Calculated properties

[DFT-r2SCAN] Li4ZnFe3O8 (R-3m): total magnetic moment per atom = 0.25 Bohr magnetons per atom
[DFT-r2SCAN] TiCoAuZn (P4/nmm): total magnetic moment per atom = 0.32 Bohr magnetons per atom
[r2SCAN+U] rhombohedral Sr₅La₂Mn₂O₁₀ (R-3m): total magnetic moment per atom = 0.00 Bohr magnetons per atom
[r2SCANh] tetragonal ZnIn₂Te₄ (I-4): total magnetic moment per atom = 0.00 Bohr magnetons per atom
[DFT-r2SCAN] CeAlSi (I41md) (remark: the magnetic order is undecided): total magnetic moment per atom = 0.34 Bohr magnetons per atom
[DFT-PBE] Np3Ru4In5 (P4/mmm): total magnetic moment per atom = 0.77 Bohr magnetons per atom
[DFT-r2SCAN] BaLuScO4 (Cmcm): total magnetic moment per atom = 0.00 Bohr magnetons per atom
[DFT-r2SCAN] orthorhombic LuPt₂Si₂ (Cmme): total magnetic moment per atom = 0.00 Bohr magnetons per atom